Simulation summary

With r2SCAN, we obtain for UCuAs2 (space group P4/nmm) an average Bader volume of U of 20.3 Å3, an average Bader volume of Cu of 12.7 Å3 and an average Bader volume of As of 21.4 Å3.
With r2SCAN, we obtain for intermetallic TaNb4W4 (space group I4/mmm, no. 139) an average Bader volume of Ta of 15.2 Å3, an average Bader volume of Nb of 15.6 Å3 and an average Bader volume of W of 18.7 Å3.
With r2SCAN, we obtain for intermetallic Ba3Ga4Al2 (space group C2/m, no. 12) an average Bader volume of Ba of 29.7 Å3, an average Bader volume of Ga of 31.2 Å3 and an average Bader volume of Al of 20.2 Å3.
Calculations on Sc2SbTe (space group R3m, no. 160) with r2SCAN+rVV10 yield an average Bader volume of Sc of 12.7 Å3, an average Bader volume of Sb of 37.8 Å3 and an average Bader volume of Te of 38.6 Å3.
With r2SCAN, we obtain for intermetallic CaMg2Au4Al (space group R-3m, no. 166) an average Bader volume of Ca of 13.8 Å3, an average Bader volume of Mg of 6.2 Å3, an average Bader volume of Au of 30.0 Å3 and an average Bader volume of Al of 7.6 Å3.
Calculations on the hafnium vanadium platinum nitride Hf2VPtN (space group P4/mmm, no. 123) with r2SCAN yield an average Bader volume of Hf of 12.9 Å3, an average Bader volume of V of 11.3 Å3, an average Bader volume of Pt of 28.1 Å3 and an average Bader volume of N of 10.7 Å3.
Calculations on intermetallic Hf2AuZn16 (space group R3m, no. 160) with r2SCAN yield an average Bader volume of Hf of 16.6 Å3, an average Bader volume of Au of 21.4 Å3 and an average Bader volume of Zn of 14.1 Å3.
With r2SCAN, we obtain for Al3Pb5F19 phase V an average Bader volume of Pb of 20.8 Å3, an average Bader volume of Al of 3.0 Å3 and an average Bader volume of F of 13.6 Å3.